| Compound | Space group | Case | Theory | Smallest-magnitude principal value of the ¹⁴N hyperfine tensor [MHz] | Principal component of A(¹⁴N) with the second-largest magnitude [MHz] | Largest-magnitude principal value of the ¹⁴N hyperfine tensor [MHz] | Part of the ¹⁴N hyperfine constant a_iso due to core-electron spin polarization [MHz] |
|---|---|---|---|---|---|---|---|
| gallium nitride | - | B replacing Ga neighboring Cd replacing Ga (B_Ga–Cd_Ga), charge 0, spin 1/2, about C1 symmetry, nucleus: N with 1 B at 1.61 Å, 2 Ga at 2.03 to 2.04 Å and 1 Cd at 2.35 Å, with the most spin | hybrid DFT (HSE06) | -3.97 | -4.78 | 89.8 | -32.3 |
| aluminum nitride | - | Pd replacing Al (Pd_Al), charge -1, spin 1, about Cs symmetry, nucleus: N with 3 Al at 1.81 to 1.85 Å and 1 Pd at 2.14 Å, 2.14 Å from the atom with the most spin, mean of 2 alike | hybrid DFT (HSE06) | 0.68 | 2.34 | 8.37 | -2.83 |
| h-BN | P63/mmc | Mg on B's site, at the measured lattice, charge +1, spin 1, about C3v symmetry, nucleus: N with 2 B at 1.43 Å and 1 Mg at 1.99 Å, with the most spin, mean of 3 alike | hybrid DFT (HSE06) | 9.58 | 10.1 | 52.2 | -14.0 |
| β-Si3N4 | P63/m | Ag on Si's site, charge -2, spin 1/2, about Cs symmetry, nucleus: N with 2 Si at 1.66 to 1.67 Å and 1 Ag at 2.04 Å, 2.04 Å from the atom with the most spin | hybrid DFT (HSE06) | 30.0 | 30.7 | 75.8 | -14.7 |